First-principles data

Tc on Hf's site in monoclinic HfO2 [P21/c] (net spin 2 μB at charge +1 and 3 μB at charge 0) was studied in HISS (remark: such values missed their lab check), where its Eem^vert (e⁻ capture, initial q = +1) equals 2.73 eV and its vertical photoionisation energy for electron release from charge state 0 equals 5.88 eV.